First-principles data

Q: What does PBEsol ΔSCF on r²SCAN+rVV10 geometries give for a surface Ge atom (bonded to 3 Ge, and to Zr of the adsorbate; 0.4 Å below the adsorbate-free surface's top heavy atom; one of 2 alike) beside the adsorbed product of the step ZrCl4 → ZrCl3* + Cl* on pristine p(2×2)-reconstructed Ge(100) with buckled dimers (adsorbed at an areal density of 0.78/nm²) (remark: its lab check passed, but had no case like this; a 3p hole stands in for the 3d one; the product may have lower forms)?
A: The Ge 3d5/2 binding energy (referenced to the vacuum level of the adsorbate-free surface, calibrated to one measured line) is 33.38 eV and the Ge 3d5/2 BE shift from the substrate signal is -0.45 eV.